## Ga$_2$KNaSi$_2$ (space group P4mm)
r²SCAN results
heat of formation: -0.07 eV per atom

## Mg2ScPd3 (space group P4/mmm)
HSE06 results
computed bandgap: 0.00 eV

## La$_2$SbTe (space group P4/mmm)
PET-OMat-S (machine-learned potential) results
heat of formation: -1.47 eV per atom

## B$_2$Ru$_3$Sc (space group P6/mmm)
PET-OMat-S (machine-learned potential) results
G$_H$: 83.25 GPa
Hill Young's modulus E$_H$: 222.9 GPa
single-crystal elastic constant C11: 308.5 GPa
single-crystal elastic constant C12: 211.5 GPa
single-crystal elastic constant C13: 154.4 GPa
single-crystal elastic constant C33: 417.6 GPa

## Br$_3$CdCl$_3$RbSb (space group P1)
optB88-vdW results
remark: doubtful: it includes the strain energy of another functional's geometry
formation energy referenced to the P312 phases of RbCdSbCl$_6$ and RbCdSbBr$_6$: -2.463 meV atom⁻¹

## CPbV$_2$ (space group P6$_3$/mmc)
PET-OMat-S (machine-learned potential) results
single-crystal elastic constant C44: 49.94 GPa
Poisson's ratio (Hill): 0.283
longitudinal sound velocity v$_l$ (polycrystalline): 4.479 km s⁻¹
polycrystalline transverse sound velocity: 2.463 km s⁻¹
Debye temperature from elastic wave velocities: 335.2 K

## HfPtRhSi (space group I$\bar{4}$m2), on the lattice of HfRhPtAl
r²SCAN results
computed bandgap: 0.00 eV

## Ge$_5$SiW$_3$ (space group C2)
GGA-PBEsol results
polycrystalline transverse sound velocity: 3.084 km s⁻¹
Debye temperature from elastic wave velocities: 416.9 K

## InNiPdSn (space group F$\bar{4}$3m)
rev-vdW-DF2 results
heat of formation: -0.22 eV per atom

## GeNi$_3$ (space group P6$_3$/mmc), +2.4% uniaxial strain along [1-100]
GGA-PBEsol results
V/N: 11.1 A^3/atom

## In2CoNiSb2 (space group R3m)
r²SCAN results
remark: without LO-TO splitting
highest phonon wavenumber at q = 0 (without LO–TO splitting): 196 cm^-1

## CdGeO$_4$Zn (space group Pmc2$_1$)
r2SCAN+rVV10 results
remark: doubtful
hole effective mass m$_h$* harmonically averaged over directions: 2.456 mₑ

## I$_3$PbTl (space group I4/mcm)
DD-r2SCANH results
computed bandgap: 2.68 eV
experiment: I3PbTl (Cmcm): band gap 2.3 eV (indirect)

## Al$_2$In$_2$NP$_3$ (space group Pmm2), +3% uniaxial strain along [010], other dimensions held
GGA-PBEsol results
remark: doubtful: the gap is so narrow that the bands may be crossed or inverted
computed direct band gap: 0.127 eV

## Cl$_6$In$_2$LaNa (space group R3)
GGA-PBEsol results
single-crystal elastic constant C33: 14.43 GPa
single-crystal elastic constant C44: 6.12 GPa
Poisson's ratio (Hill): 0.362
longitudinal sound velocity v$_l$ (polycrystalline): 2.588 km s⁻¹
polycrystalline transverse sound velocity: 1.203 km s⁻¹
Debye temperature from elastic wave velocities: 128.7 K

## AsLi$_3$SSe$_3$ (space group Cm), on the lattice of Li3SbSe3S
GGA-PBEsol results
remark: without LO-TO splitting
highest phonon wavenumber at q = 0 (without LO–TO splitting): 368 cm^-1